[rev-vdW-DF2] 4-layer stack of H-MoTe2 in AbA BcB CbC AcA stacking, stacking listed bottom to top, anions in uppercase (remark: not checked against measurements): mean electrostatic potential at layer 2's atoms minus layer 1's (from the bottom) = -45.4 mV, mean electrostatic potential at layer 3's atoms minus layer 2's (from the bottom) = 0.0 mV, mean electrostatic potential at layer 4's atoms minus layer 3's (from the bottom) = 45.4 mV
[r2SCAN+rVV10] amorphous Al₂O₃ surface with 7.2 OH groups per nm², band of the antisymmetric C-H stretch of CH3 bonded to Si (6 modes per cell) at the reacting site after the step O-H* + SiMe3(NMe2) → O-SiMe3* + HNMe2, lateral cell size 1.1 nm² (remark: one small patch, and a learned potential made the glass; the product may have lower forms): mean length of the stretching bonds = 1.095 Å, Cartesian force constant between the bond's two atoms (along the bond) = 29.8 eV/Å²
[r2SCAN + Boltzmann transport] hcp Ru(101̄0) with 4.3 × 10¹⁴ O atoms/cm², randomly deposited and annealed, mean of 2 samples, cut with its top layer 0.78 Å above the next, 92 Å² surface cell (remark: this method missed its lab check): diffuseness 1 - p of electron scattering (share of drift momentum lost, 0 if specular) = 0.832, added resistivity times thickness per surface of a thick film (averaged over current directions) = 5.63 μΩ cm nm, added resistivity times thickness per surface of a thick film (current along [1-210]) = 7.42 μΩ cm nm, added resistivity times thickness per surface of a thick film (current along [0001]) = 3.84 μΩ cm nm
[DFT-r2SCAN] amorphous In-Zn oxide (In:Zn = 1:3), Zn atom (bonded to 4 O; 2.66 Å from the defect) at interstitial H (charge +1; as a hydroxyl; nearest metals Zn at 2.3 Å, Zn at 2.3 Å, Zn at 2.5 Å, Zn at 2.5 Å and In at 2.6 Å) (remark: not checked against measurements; a learned potential made the glass; without the cell's charged background, about 0.2 eV higher per unit of positive charge; with the core hole its sign may differ): initial-state Zn 1s binding-energy shift (relative to its element's mean in the defect-free film) = -0.22 eV, initial-state Zn 1s binding-energy shift (relative to the same atom without the defect) = 0.13 eV
[PBEsol + Landauer transport] C impurity at an interstitial site in the Σ75 asymmetric GB of fcc Cu, θ = 52.2°, (3 4̄ 0)/(2 1̄1 10), site no. 2 of 70 in order of increasing energy from a machine-learning potential, 1.04 solutes per nm² (remark: the same calculation in r2SCAN missed its lab check on pure metals' clean boundaries): specific resistance added to the clean boundary's = 0.095 fΩ m², specific resistance = 0.290 fΩ m², mean electron reflection probability = 25.3 %, Landauer conductance per area = 0.8732 ×10¹⁵ S/m²
[r2SCAN+rVV10] wurtzite GaN with La on 8.33% of the cation sites, (0001) film at +3% biaxial strain, one quasi-random Ga44La4N48 cell, lowest unconstrained path found for polarization reversal in 48 formula units: volume per cation site (at the transition state) = 25.31 Å³, c/a ratio (at the transition state) = 1.561, computed band gap (at the transition state) = 1.67 eV
[rev-vdW-DF2] Ni(dmap) adsorbed on Ni-terminated δ-Ni2Si(100) (axes b < a < c), dmap: 1-dimethylamino-2-propoxide: shortest bond from adsorbate Ni to surface Si = 2.34 Å, shortest bond from adsorbate Ni to surface Ni = 2.41 Å, shortest bond from adsorbate O to surface Si = 1.77 Å, shortest bond from adsorbate O to surface Ni = 2.12 Å, longest C-C bond length within the adsorbate = 1.53 Å, C-O bond length within the adsorbate = 1.45 Å
[B2GP-PLYP-D3(BJ)//ωB97X-D3(BJ)] the gas-phase dissociative electron attachment e⁻ + MoCpCl(CO)2 → MoCl(CO)2⁻ + Cp (remark: not checked against measurements; a ground state's spin is unsure): thermochemical threshold energy at 0 K = 1.75 eV
[HSE06 ΔSCF] Al2O3 on cation-terminated In0.5Ga0.5As(001), Al atom (bonded to 3 O at 1.79 to 1.86 Å and 1 Al at 2.69 Å; 1.6 Å from the defect's centre; 5.4 Å into the amorphous Al2O3 from the interface) at an O vacancy (charge 0; 5.8 Å into the amorphous Al2O3 from the interface) in a stack (remark: atoms' shifts narrowly missed their lab check; one small model of the interface; the alloy is an ordered stand-in; the frozen core made Al's shifts 12% off in test molecules): core-level Al 2p binding-energy shift (relative to the same atom without the defect) = -0.87 eV
[DFT-PBEsol] Gd-substituted wurtzite GaN (16.7% cation-site substitution), (0001) film, -3% biaxial strain, one Ga₄₀Gd₈N₄₈ SQS, single-domain (remark: the same calculation in r2SCAN+rVV10 missed its lab check): piezoelectric constant d33,f of a clamped film (along its normal) = 1.59 pm/V
[LC-ωPBE-D3(BJ)/SMD//B3LYP-D4] reaction in which peracetic acid oxidizes the Si–Sn bond of the SiGeSn model cluster SiH₂(OH)–SnH₃ in water, +3 explicit H₂O, c(etchant) = 1 mol/L, stepwise oxidation, alternative to the most favorable path found (remark: this method missed its lab check; the vibrations don't confirm a saddle): Gibbs energy barrier at 25 °C (largest rise from the reactants or any minimum reached first) = 106.1 kJ/mol
[r2SCAN+rVV10] (101) surface of α-cristobalite SiO₂ with 4.9 Q³ silanols/nm², band of the O-H stretch of weakly hydrogen-bonded OH bonded to Si (one mode per cell) at the reacting site before the step O-H* + RuCp2 → O-Ru(C5H5)* + CpH, lateral cell size 1.6 nm² (remark: not checked against measurements): infrared intensity (per cell, field normal to the surface) = 18 km/mol